compound & symmetry & theory & result \\
\hline
Y$_2$TaNbSi$_2$ & P$\bar{4}$m2 & DFT-r2SCAN & slope of ln(magnetic moment) vs. ln(volume) 0.45; K 110 GPa \\
GaPaS$_4$ & I4$_1$/amd & DFT-r2SCAN & electron DOS effective mass 2.7 m₀; N$_C$ (300 K) 1.1e+20 cm^-3; gap to the next-higher conduction band 0.19 eV; m$_h$* 1.0 m₀; effective hole mass for density of states calculations 1.6 m₀; N$_V$ (300 K) 5.2e+19 cm^-3 \\
C$_{15}$H$_{10}$ClNO$_2$ & P$\bar{1}$ & r2SCAN+rVV10 & hole effective mass at 6° from the a* axis 4.5 m₀; effective hole mass 19° away from the [01$\bar{1}$] direction 6.6 m₀; effective hole mass 9° away from the [011] direction 16 m₀ \\
La$_6$Ir$_3$Te & P2$_1$/m & DFT-r2SCAN & density of states at the Fermi level with spin-orbit coupling 0.63 per eV per atom \\